Simulation summary

When CdCu2GeS3Se (space group Cm, #8) is calculated with PBEsol, the elastic Debye temperature θD is 290.2 K.
When AtOTl3 (space group P6_3/mmc, #194) is calculated with PBEsol, the elastic Debye temperature θD is 126.1 K.
When Al3Ga2P5 (space group Imm2, #44) is calculated with PBEsol, the elastic Debye temperature θD is 482.1 K.
When Ge2N4Sn (space group R3m, #160) is calculated with PBEsol, the elastic Debye temperature θD is 633.7 K.
We ran PBEsol on Au3Ag2Zn2 (space group C2/m) and found that its elastic Debye temperature θD is 198.7 K.
When MoCrP4 (space group Cm) is calculated with PET-OMat-S (machine-learned potential), the elastic Debye temperature θD is 601.2 K.
When GaIr2Ni5 (space group Fmmm, #69) is calculated with r2SCAN, the elastic Debye temperature θD is 391.8 K.
We ran r2SCAN on CuAl2PSe2 (space group F222) and found that its elastic Debye temperature θD is 362.5 K.
When Br3Cs4Cu (space group Cmmm, #65) is calculated with PET-MAD-S 1.6 (machine-learned potential), the elastic Debye temperature θD is 109.3 K.
We ran r2SCAN on Cu3NaS2Te2Zr (space group Cmm2, #35) and found that its elastic Debye temperature θD is 224.0 K.
We ran PBEsol on GePd4 (space group Cmmm, #65) and found that its elastic Debye temperature θD is 305.0 K.
We ran PBEsol on CoTa5 (space group Cmmm, #65) and found that its elastic Debye temperature θD is 267.3 K.